1. LaNiAu2 [Cmcm], (001) surface, 15.0 Å film: vdW-DF3-opt2 (remark: doubtful: it includes the strain energy of another functional's geometry) γ_surf 1.37 J m⁻²
2. ScCr2Te4 [C2/m], (001) surface, 12.2 Å film: SevenNet-0 (machine-learned potential) γ_surf 0.62 J m⁻²
3. LaRh2 [P63/mmc], (10-10) surface, 9.3 Å film: rev-vdW-DF2 (remark: doubtful: it includes the strain energy of another functional's geometry) γ_surf 1.60 J m⁻²
4. Pb₃SnS₄ [R-3m, rhombohedral], (10-10) facet, 6.0 Å film: WC (remark: doubtful: it includes the strain energy of another functional's geometry) γ_surf 0.44 J m⁻²
5. SrAuGa₂Sn [Imm2, orthorhombic], (010) facet, 9.3 Å film: AM05 (remark: doubtful: it includes the strain energy of another functional's geometry) γ_surf 0.77 J m⁻²
6. CsTiSeS₂ [P-1, triclinic], (100) facet, 5.4 Å film: AM05 (remark: doubtful: it includes the strain energy of another functional's geometry) γ_surf 0.22 J m⁻²
7. Ba₂MnO₄ [I4/mmm, tetragonal], (100) facet, 9.8 Å film: HSE03 (remark: not the ground state; doubtful: it includes the strain energy of another functional's geometry) γ_surf 0.97 J m⁻²
8. Sc₄RhInGa₂ [R-3m, rhombohedral], (11-20) facet, 7.1 Å film: optPBE-vdW (remark: doubtful: it includes the strain energy of another functional's geometry) γ_surf 1.13 J m⁻²
9. Sr₂HgAsSb [Cmc2₁, orthorhombic], (100) facet, 9.2 Å film: HSE06 γ_surf 0.58 J m⁻²
10. WSi₂C₃ [Imm2, orthorhombic], (010) facet, 14.3 Å film: BLYP (remark: doubtful: it includes the strain energy of another functional's geometry) γ_surf 1.40 J m⁻²
11. RbKNaSb [F-43m, cubic], (110) facet, 14.4 Å film: MS2 (remark: doubtful: it includes the strain energy of another functional's geometry) γ_surf 0.26 J m⁻²
12. LaSnSe [P4/nmm, tetragonal], (100) facet, 4.2 Å film: r²SCAN γ_surf 0.57 J m⁻²